Simulation summary

* Cu (copper) (Fm-3m), triangular Cu_6 adatom clusters on the (111) surface, one monolayer in height, in registry with no stacking fault, not reconstructed, 6×6 periodic cell, perimeter of type A steps (square microfacets) for one and type B steps (triangular microfacets) for the other: r2SCAN+rVV10 on rescaled PBEsol geometries (remark: not checked against measurements; includes the corners and the periodic images) energy of the A-step island relative to the B-step island 75.0 meV, [E(A-step island) − E(B-step island)]/(perimeter in atomic spacings) 7.2 meV